With r2SCAN+rVV10, we obtain for the Mo(110)/w-Al₀.₆₇Sc₀.₃₃N(0001)/Mo(110) capacitor in short circuit (8 cation planes thick, ordered alloy with zigzag chains of the rarer cation, bcc Mo strained to fit the film, single domain, with 1/3 F added for each outermost cation at its top interface, polarized away from the top interface, at the interface that the polarization points toward) (remark: not checked against measurements; an interface reacted) an areal density of contacts between nitrogen in the film and molybdenum in the electrode of 1.2 per nm², a shortest distance from a film nitrogen atom to an electrode molybdenum atom of 2.65 Å, an average contact length d_avg from nitrogen in the film to molybdenum in the electrode of 2.65 Å, an areal density of contacts between aluminum in the film and molybdenum in the electrode of 19.3 per nm², a shortest distance from a film aluminum atom to an electrode molybdenum atom of 2.74 Å and an average contact length d_avg from aluminum in the film to molybdenum in the electrode of 2.99 Å.